Simulation summary

* an isolated pair of neutral Ga and Au atoms, lowest electronic state found, head-on collision, by centre-of-mass energy: scalar-relativistic r2SCAN (remark: not checked against measurements) closest-approach distance at 1000 eV 0.672 angstrom, closest-approach distance at 3000 eV 0.4969 angstrom